Computed values

crystal  symmetry  case  theory  remark  E_vac − E_CBM [eV]
MgCdSSe (110)  P4/mmm, #123  13.6 Å film  r2SCAN+SOC  -  4.7
SrMg5P4  P-3m1  (11-20) surface, 6.3 Å film  HSE06 hybrid DFT  -  3.2
MgSiPAs  Cc  (010) surface, 8.3 Å film  DFT-LDA  -  4.5
Cd5SSe2Te2  Cm  (010) surface, 8.8 Å film  r2SCAN meta-GGA  -  4.0
hafnium(IV) nitride (001)  C2/m, #12  5.4 Å film  HSE06 hybrid DFT  -  2.7
chromium(III) oxychloride  Pmmn, #59  two-dimensional crystal, 2 layers  r2SCAN+rVV10  -  5.0
In2SeS  Pmn2_1, #31  two-dimensional crystal, 1 layer  HSE06+D3  -  4.1
CaAg2TeSe4  Imma  (110) surface, 5.7 Å film  DFT (PBEsol)  -  4.3
germanium monosulfide  -  two-dimensional crystal  DFT-LDA  doubtful  4.2
gallium(III) sulfide  -  Co_Ga (6-fold site) in a sheet, 1 in 16  r2SCAN+rVV10  doubtful  5.0
MgCd4Se5 (100)  I-4, #82  9.6 Å film  HSE06 hybrid DFT  -  4.4
NaLuSe2 (11-20)  R-3m, #166  4.0 Å film  TASK  -  1.6